Formula & Symmetry & Method & Remark & Result \\
\hline
Sc8CuAg2 & C2/m & r2SCAN meta-GGA & - & magnetic moment per atom 0.0 Bohr magnetons per atom \\
Pt3PdLa2P4 & P-4m2, tetragonal & r2SCAN meta-GGA & - & lightness (L*) 71; CIE 1976 a* coordinate 3; CIE b* -2; metric chroma C*_ab 3 \\
SrAu5In & I-4m2 & HSE06 hybrid DFT & - & computed E_gap 0.0 eV \\
Ag2SbTe5 & P-1, triclinic & r2SCAN+rVV10 & - & plasma frequency 6.64 eV; rms Fermi velocity ⟨v_F²⟩^(1/2) 12.8 ×10⁵ m/s; bulk resistivity × electron mean free path 14.7 ×10⁻¹⁶ Ω m²; minimum plasma frequency 6.41 eV; ħω_p (max) 7.01 eV; product of bulk resistivity and mean free path (ρ_0λ) along the optimal axis 12.9 ×10⁻¹⁶ Ω m² \\
Ba2MgF6 & P-3m1 & r2SCAN meta-GGA & - & electron effective mass for density of states calculations 2.5 m₀; N_C (300 K) 1e+20 cm⁻³; energy offset of the second conduction band from the first 0.00 eV; m_h* 2.5 m₀; hole density-of-states effective mass 3.6 m₀; effective density of states in the valence band at room temperature 1.7e+20 cm⁻³ \\
Y6Mg23Ga & Fm-3m & r2SCAN meta-GGA & - & nearest-neighbour bond length d(Y–Ga) 2.89 Å; shortest Mg–Mg distance 2.92 Å \\
NiRuRh2 & Pmmm & r2SCAN meta-GGA & - & mean Bader atomic volume of nickel 10.5 Å3; mean Bader atomic volume of ruthenium 13.4 Å3; mean Bader atomic volume of rhodium 13.9 Å3 \\
AlSr6Sb2 & P-62m, hexagonal & r2SCAN+rVV10 & - & atomic volume 37 Å3/atom \\
Tl3Fr2F5 & C2/m, monoclinic & r2SCAN meta-GGA & - & electron effective mass along b 0.35 m₀; electron effective mass at 20° from [101] 0.84 m₀; electron effective mass at 3° from [10−1] 1.3 m₀ \\
Cu2Pd5Nb & I4/mmm, tetragonal & r2SCAN meta-GGA & metallic, and in good metals electrons carry most of the heat & bulk/shear modulus ratio 2.58; longitudinal speed of sound 5.14 km/s; transverse acoustic velocity 2.60 km/s; Debye sound velocity v_D 2.91 km/s; Debye temperature θ_D 358 K; κ_L,min 0.98 W/(m K) \\
SrH2Se2O6 & P-1, triclinic & r2SCAN+rVV10 & - & avg. Bader charge (Sr) 1.70 e; avg. Bader charge (H) 0.63 e; avg. Bader charge (Se) 2.05 e; avg. Bader charge (O) -1.18 e \\
PtBa2Si3 & Fmmm, orthorhombic & r2SCAN meta-GGA & - & Im ε_inter at ħω = 0.5 eV 43; Im ε_inter at ħω = 0.75 eV 36; Im ε_inter at ħω = 1 eV 21; Im ε_inter at ħω = 1.25 eV 17; Im ε_inter at ħω = 1.5 eV 11; Im ε_inter at ħω = 2 eV 6.2 \\
Ga2Rh3Ti3 & R3m, rhombohedral & r2SCAN meta-GGA & - & ρλ along the worst axis 185 ×10⁻¹⁶ Ω m²; current spin polarization 64 % \\
Sc4GeC2Bi & P-6m2, hexagonal & r2SCAN meta-GGA & - & density of states at the Fermi level with spin-orbit coupling 0.34 per eV per atom \\
WInLaO6 & P-31c, trigonal & r2SCAN shifted to the HSE06 gap & - & direct optical absorption onset E_onset at 1 μm⁻¹ 4.32 eV; computed onset energy in excess of the band gap E_g 0.17 eV; direct optical absorption onset E_onset at 10 μm⁻¹ 4.67 eV; linear absorption coefficient (direct transitions, 589 nm) 0.00 per μm; maximum theoretical PV efficiency for a 0.5-micrometer-thick absorber (direct absorption only) 0.0 % \\
LaBi2TaO7 & Imma & r2SCAN with spin–orbit coupling & - & SOC-induced valence-band spin splitting 0.00 meV; α (VB spin splitting) 0.00 eV Å; spin splitting Δ_CB 0.00 meV; conduction-band spin-splitting constant α 0.00 eV Å \\